First-principles data

Formula & Case & Theory & Remark & Result \\
\hline
gaseous RhO(OH) & name: hydroxooxorhodium & ωB97X-D3(BJ) & - & Hirshfeld charge on the Rh atom 0.53 e; Hirshfeld charge on the lone O on the central Rh -0.30 e; Hirshfeld charge on the hydroxo ligand -0.23 e; Hirshfeld spin population on the Rh atom 1.36; Hirshfeld spin population on the lone O on the central Rh 0.59; Hirshfeld spin population on the hydroxo ligand 0.04 \\
gaseous Rh(iPr-amd)(CO)2⁺ & doublet, cation of: dicarbonyl(N,N'-diisopropylacetamidinato)rhodium & ωB97X-D3(BJ) & - & Hirshfeld charge on the Rh atom 0.25 e; Hirshfeld charge on the N,N'-diisopropylacetamidinato ligand 0.60 e; Hirshfeld charge on each carbonyl ligand 0.07 e; Hirshfeld spin population on the Rh atom 0.13; Hirshfeld spin population on the N,N'-diisopropylacetamidinato ligand 0.86; Hirshfeld spin population on each carbonyl ligand 0.00 \\
gaseous RhF(OH) & name: fluoro(hydroxo)rhodium & ωB97X-D3(BJ) & - & Hirshfeld charge on the Rh atom 0.55 e; Hirshfeld charge on the F atom -0.34 e; Hirshfeld charge on the hydroxo ligand -0.22 e; Hirshfeld spin population on the Rh atom 2.44; Hirshfeld spin population on the F atom 0.22; Hirshfeld spin population on the hydroxo ligand 0.34 \\
gaseous Rh(acac)(C4H6)⁺ & doublet, cation of: (acetylacetonato)(butadiene)rhodium & ωB97X-D3(BJ) & - & Hirshfeld charge on the Rh atom 0.61 e; Hirshfeld charge on the acetylacetonato ligand -0.02 e; Hirshfeld charge on the butadiene ligand 0.40 e; Hirshfeld spin population on the Rh atom 0.96; Hirshfeld spin population on the acetylacetonato ligand 0.04; Hirshfeld spin population on the butadiene ligand 0.00 \\
gaseous Rh(NH2)(chd)⁺ & doublet, cation of: amido(1,3-cyclohexadiene)rhodium & ωB97X-D3(BJ) & - & Hirshfeld charge on the Rh atom 0.51 e; Hirshfeld charge on the amido ligand 0.04 e; Hirshfeld charge on the 1,3-cyclohexadiene ligand 0.45 e; Hirshfeld spin population on the Rh atom 0.48; Hirshfeld spin population on the amido ligand 0.47; Hirshfeld spin population on the 1,3-cyclohexadiene ligand 0.06 \\
gaseous RhF2Cl⁻ & doublet, anion of: chlorodifluororhodium & ωB97X-D3(BJ) & a ground state's spin is unsure & Hirshfeld charge on the Rh atom 0.27 e; Hirshfeld charge on each F atom -0.42 e; Hirshfeld charge on the Cl atom -0.42 e; Hirshfeld spin population on the Rh atom 0.88; Hirshfeld spin population on each F atom 0.06; Hirshfeld spin population on the Cl atom -0.01 \\
gaseous Rh(EtCp)2⁻ & triplet, anion of: bis(ethylcyclopentadienyl)rhodium & ωB97X-D3(BJ) & a ground state's spin is unsure & Hirshfeld charge on the Rh atom 0.28 e; Hirshfeld charge on each ethylcyclopentadienyl ligand -0.64 e; Hirshfeld spin population on the Rh atom 1.45; Hirshfeld spin population on each ethylcyclopentadienyl ligand 0.28 \\
gaseous Rh(NMe2)3 & name: tris(dimethylamido)rhodium & ωB97X-D3(BJ) & - & Hirshfeld charge on the Rh atom 0.36 e; Hirshfeld charge on each dimethylamido ligand -0.12 e \\